We ran ωB97M-V//r2SCAN+rVV10 with a CCSD(T) cluster correction on the reaction O-H* + SiHCl3 → O-SiHCl2* + HCl (first ligand exchange) on α-cristobalite SiO2(101) with 4.9 single silanols per nm² (1.63 nm² cell) (remark: r2SCAN+rVV10 missed its lab check on barriers) and found that its E_a (relative to the adsorbed state) is 0.86 eV, its transition state energy with respect to the isolated reactants is 0.41 eV, its backward barrier from the adsorbed products is 1.24 eV and its energetic span δE, max(E_j − E_i) with state j after state i, desorption included is 0.86 eV.

When the reaction Br* + H* → HBr(g) (recombinative desorption) at the two atoms of one dimer (Si-Br and Si-H) on Si(001)-(2×1) with all other surface sites capped by H (2.36 nm² slab cell) is calculated with r2SCAN+rVV10 (remark: this method missed its lab check on barriers; a lower path may exist), the activation energy is 3.01 eV, the backward barrier from the adsorbed products is 0.22 eV and the energetic span δE, max(E_j − E_i) with state j after state i, desorption included is 3.15 eV.